Simulation summary

SrMgO4 in C2 by HSE06 -> mean bond length at the Sr site for 8-fold coordination 2.518 Å